First-principles data

Calculations on Pd5Ag6 (C2/m) with r²SCAN yield an electrons per atom (filled shells, Pd 4d) of 9.5, a band centre from the Fermi level (filled shells, Pd 4d) of -2.06 eV, an electrons per atom (filled shells, Ag 4d) of 9.9 and a band centre from the Fermi level (filled shells, Ag 4d) of -4.24 eV.
With r2SCAN+rVV10, we obtain for Y2SbSe (Pmmn) an electrons per atom (filled shells, Y 4d) of 2.1, an electrons per atom (filled shells, Sb 5s) of 1.5, a band centre from the Fermi level (filled shells, Sb 5s) of -10.01 eV, an electrons per atom (filled shells, Sb 5p) of 3.9, a band centre from the Fermi level (filled shells, Sb 5p) of -3.06 eV and an electrons per atom (filled shells, Se 4p) of 4.6.
With r²SCAN, we obtain for Sr3Ir4In4 (I-43m) an electrons per atom (filled shells, Ir 5d) of 8.2, a band centre from the Fermi level (filled shells, Ir 5d) of -2.49 eV, an electrons per atom (filled shells, In 5s) of 1.4, a band centre from the Fermi level (filled shells, In 5s) of -5.78 eV, an electrons per atom (filled shells, In 5p) of 2.4 and a band centre from the Fermi level (filled shells, In 5p) of -2.44 eV.
With r²SCAN, we obtain for Pd5AuAl3 (P63/mcm) an electrons per atom (filled shells, Pd 4d) of 9.4, a band centre from the Fermi level (filled shells, Pd 4d) of -3.46 eV, an electrons per atom (filled shells, Au 5d) of 9.6, a band centre from the Fermi level (filled shells, Au 5d) of -5.12 eV, an electrons per atom (filled shells, Al 3p) of 2.1 and a band centre from the Fermi level (filled shells, Al 3p) of -3.95 eV.
Calculations on Na2SiH6 (Fm-3m) with r²SCAN yield an electrons per atom (filled shells, Si 3p) of 2.8, a band centre from the valence band top (filled shells, Si 3p) of -4.57 eV, an electrons per atom (filled shells, H 1s) of 1.3 and a band centre from the valence band top (filled shells, H 1s) of -3.10 eV.
Calculations on VZn2In (P4/mmm) with r²SCAN yield an electrons per atom (filled shells, V 3d) of 4.2, a band centre from the Fermi level (filled shells, V 3d) of -1.61 eV, an electrons per atom (filled shells, Zn 3d) of 10, a band centre from the Fermi level (filled shells, Zn 3d) of -7.75 eV, an electrons per atom (filled shells, In 5s) of 1.4 and a band centre from the Fermi level (filled shells, In 5s) of -6.59 eV.
With r²SCAN, we obtain for BaEu2ZnO5 (Pnma) an electrons per atom (filled shells, Ba 5p) of 5.9, a band centre from the valence band top (filled shells, Ba 5p) of -11.74 eV, an electrons per atom (filled shells, Eu 5d) of 1.3, a band centre from the valence band top (filled shells, Eu 5d) of -2.98 eV, an electrons per atom (filled shells, Eu 4f) of 6.2 and a band centre from the valence band top (filled shells, Eu 4f) of -1.11 eV.
Calculations on Ti4V2Ge3C3 (C2/c) with r²SCAN yield an electrons per atom (filled shells, Ti 3d) of 2.9, a band centre from the Fermi level (filled shells, Ti 3d) of -2.82 eV, an electrons per atom (filled shells, V 3d) of 3.9, a band centre from the Fermi level (filled shells, V 3d) of -2.68 eV, an electrons per atom (filled shells, Ge 4s) of 1.5 and a band centre from the Fermi level (filled shells, Ge 4s) of -8.98 eV.
With r²SCAN, we obtain for RbAmW2O8 (C2/c) an electrons per atom (filled shells, Rb 4p) of 6.0, a band centre from the valence band top (filled shells, Rb 4p) of -10.10 eV, an electrons per atom (filled shells, Am 6d) of 1.1, a band centre from the valence band top (filled shells, Am 6d) of -4.64 eV, an electrons per atom (filled shells, Am 5f) of 6.2 and a band centre from the valence band top (filled shells, Am 5f) of -0.50 eV.
Calculations on KScNb6Cl18 (R3) with r²SCAN yield an electrons per atom (filled shells, K 3p) of 6.0, a band centre from the valence band top (filled shells, K 3p) of -14.41 eV, an electrons per atom (filled shells, Sc 3d) of 1.4, an electrons per atom (filled shells, Nb 4d) of 3.8, a band centre from the valence band top (filled shells, Nb 4d) of -3.19 eV and an electrons per atom (filled shells, Cl 3p) of 5.4.
Calculations on Hf(SO4)2·4H2O (Fddd) with r2SCAN+rVV10 yield an electrons per atom (filled shells, Hf 5d) of 1.7, a band centre from the valence band top (filled shells, Hf 5d) of -4.86 eV, an electrons per atom (filled shells, H 1s) of 0.4, a band centre from the valence band top (filled shells, H 1s) of -7.12 eV, an electrons per atom (filled shells, S 3p) of 1.2 and a band centre from the valence band top (filled shells, S 3p) of -6.12 eV.
Calculations on AgSnO(AsO4) (C2/c) with r²SCAN yield an electrons per atom (filled shells, As 4s) of 0.5, a band centre from the valence band top (filled shells, As 4s) of -10.18 eV, an electrons per atom (filled shells, As 4p) of 1.2, a band centre from the valence band top (filled shells, As 4p) of -6.25 eV, an electrons per atom (filled shells, O 2p) of 5.0 and a band centre from the valence band top (filled shells, O 2p) of -3.85 eV.
Calculations on La2RhIn8 (P4/mmm) with r²SCAN yield an electrons per atom (filled shells, La 5d) of 2.5, a band centre from the Fermi level (filled shells, La 5d) of -2.22 eV, an electrons per atom (filled shells, La 4f) of 0.1, a band centre from the Fermi level (filled shells, La 4f) of -1.21 eV, an electrons per atom (filled shells, Rh 4d) of 8.4 and a band centre from the Fermi level (filled shells, Rh 4d) of -2.37 eV.
With r2SCAN+rVV10, we obtain for Sr(OH)Br·4H2O (P-1) an electrons per atom (filled shells, O 2p) of 5.1, a band centre from the valence band top (filled shells, O 2p) of -3.66 eV, an electrons per atom (filled shells, H 1s) of 0.4, a band centre from the valence band top (filled shells, H 1s) of -6.63 eV, an electrons per atom (filled shells, Br 4p) of 5.7 and a band centre from the valence band top (filled shells, Br 4p) of -0.54 eV.
With r²SCAN, we obtain for Pd12GaBi3 (P4/mmm) an electrons per atom (filled shells, Bi 6s) of 1.7, a band centre from the Fermi level (filled shells, Bi 6s) of -11.53 eV, an electrons per atom (filled shells, Bi 6p) of 2.9 and a band centre from the Fermi level (filled shells, Bi 6p) of -4.81 eV.
Calculations on Tl2Sc2TeS6 (C2/m) with r2SCAN+rVV10 yield an electrons per atom (filled shells, Te 5p) of 2.9, an electrons per atom (filled shells, S 3p) of 4.7 and a band centre from the valence band top (filled shells, S 3p) of -2.48 eV.
Calculations on Ba2RuO3 (Immm) with r²SCAN yield an electrons per atom (filled shells, Ba 5p) of 5.9, a band centre from the valence band top (filled shells, Ba 5p) of -12.80 eV, an electrons per atom (filled shells, Ru 4d) of 6.5, a band centre from the valence band top (filled shells, Ru 4d) of -2.61 eV, an electrons per atom (filled shells, O 2p) of 5.1 and a band centre from the valence band top (filled shells, O 2p) of -3.95 eV.
Calculations on BaSr2Al2 (Cmc21) with r2SCAN+rVV10 yield an electrons per atom (filled shells, Ba 5p) of 6.0, a band centre from the Fermi level (filled shells, Ba 5p) of -14.23 eV, an electrons per atom (filled shells, Al 3p) of 3.0 and a band centre from the Fermi level (filled shells, Al 3p) of -1.35 eV.
Calculations on BiMnTeO6 (P21/c) with r2SCAN+U yield an electrons per atom (filled shells, Bi 6s) of 1.8, a band centre from the valence band top (filled shells, Bi 6s) of -8.67 eV, an electrons per atom (filled shells, Bi 6p) of 1.2, a band centre from the valence band top (filled shells, Bi 6p) of -4.73 eV, an electrons per atom (filled shells, Mn 3d) of 4.9 and a band centre from the valence band top (filled shells, Mn 3d) of -3.66 eV.
Calculations on Ba2RhPaO6 (Fm-3m) with r²SCAN yield an electrons per atom (filled shells, Pa 5f) of 1.6, a band centre from the valence band top (filled shells, Pa 5f) of -3.14 eV, an electrons per atom (filled shells, O 2p) of 4.8 and a band centre from the valence band top (filled shells, O 2p) of -3.47 eV.
Calculations on Sc2MgPd4Al (P4/mmm) with r²SCAN yield an electrons per atom (filled shells, Sc 3d) of 1.8, a band centre from the Fermi level (filled shells, Sc 3d) of -2.66 eV, an electrons per atom (filled shells, Pd 4d) of 9.4, a band centre from the Fermi level (filled shells, Pd 4d) of -3.59 eV, an electrons per atom (filled shells, Al 3p) of 2.5 and a band centre from the Fermi level (filled shells, Al 3p) of -3.10 eV.
With r²SCAN, we obtain for Y3Cu2Al9 (Immm) an electrons per atom (filled shells, Y 4d) of 2.3, a band centre from the Fermi level (filled shells, Y 4d) of -2.26 eV, an electrons per atom (filled shells, Cu 3d) of 9.7, a band centre from the Fermi level (filled shells, Cu 3d) of -3.92 eV, an electrons per atom (filled shells, Al 3p) of 2.3 and a band centre from the Fermi level (filled shells, Al 3p) of -3.37 eV.
With r²SCAN, we obtain for Pt2ZrIn (Fm-3m) an electrons per atom (filled shells, In 5p) of 2.3 and a band centre from the Fermi level (filled shells, In 5p) of -3.96 eV.
Calculations on PdSe (P42/m) with r²SCAN yield an electrons per atom (filled shells, Pd 4d) of 9.0, a band centre from the Fermi level (filled shells, Pd 4d) of -2.37 eV, an electrons per atom (filled shells, Se 4p) of 4.3 and a band centre from the Fermi level (filled shells, Se 4p) of -3.36 eV.
Calculations on C15H6F3NO6S (P-1) with r2SCAN+rVV10 yield an electrons per atom (filled shells, C 2p) of 2.5, a band centre from the valence band top (filled shells, C 2p) of -5.40 eV, an electrons per atom (filled shells, H 1s) of 0.6, a band centre from the valence band top (filled shells, H 1s) of -6.21 eV, an electrons per atom (filled shells, O 2p) of 4.5 and a band centre from the valence band top (filled shells, O 2p) of -4.83 eV.
With r²SCAN, we obtain for Sc5TaN6 (C2/m) an electrons per atom (filled shells, Sc 3d) of 1.5, a band centre from the Fermi level (filled shells, Sc 3d) of -4.16 eV, an electrons per atom (filled shells, Ta 5d) of 2.9, a band centre from the Fermi level (filled shells, Ta 5d) of -5.04 eV, an electrons per atom (filled shells, N 2p) of 4.2 and a band centre from the Fermi level (filled shells, N 2p) of -4.62 eV.
With r2SCAN+rVV10, we obtain for C3H8N2S2 (P21/c) an electrons per atom (filled shells, S 3p) of 4.5 and a band centre from the valence band top (filled shells, S 3p) of -1.50 eV.
With r²SCAN, we obtain for LaAu2GaGe (P4/nmm) an electrons per atom (filled shells, La 5d) of 2.1, a band centre from the Fermi level (filled shells, La 5d) of -2.57 eV, an electrons per atom (filled shells, La 4f) of 0.2, a band centre from the Fermi level (filled shells, La 4f) of -1.94 eV, an electrons per atom (filled shells, Au 5d) of 9.5 and a band centre from the Fermi level (filled shells, Au 5d) of -5.27 eV.
Calculations on Sc3Ni2Ir (P4/mmm) with r²SCAN yield an electrons per atom (filled shells, Sc 3d) of 1.9, a band centre from the Fermi level (filled shells, Sc 3d) of -2.48 eV, an electrons per atom (filled shells, Ni 3d) of 8.9, a band centre from the Fermi level (filled shells, Ni 3d) of -2.09 eV, an electrons per atom (filled shells, Ir 5d) of 8.1 and a band centre from the Fermi level (filled shells, Ir 5d) of -3.16 eV.
With r2SCAN+U, we obtain for CoMn2V3(PO4)6 (P1) an electrons per atom (filled shells, P 3p) of 1.0, a band centre from the valence band top (filled shells, P 3p) of -6.52 eV, an electrons per atom (filled shells, O 2p) of 5.0 and a band centre from the valence band top (filled shells, O 2p) of -4.35 eV.
With r²SCAN, we obtain for NbVCrMn (F-43m) an electrons per atom (filled shells, Mn 3d) of 5.8 and a band centre from the Fermi level (filled shells, Mn 3d) of -2.03 eV.
With r²SCAN, we obtain for TiCoIrSn (F-43m) an electrons per atom (filled shells, Ti 3d) of 2.9, a band centre from the valence band top (filled shells, Ti 3d) of -2.59 eV, an electrons per atom (filled shells, Co 3d) of 7.9, a band centre from the valence band top (filled shells, Co 3d) of -2.52 eV, an electrons per atom (filled shells, Ir 5d) of 8.1 and a band centre from the valence band top (filled shells, Ir 5d) of -3.56 eV.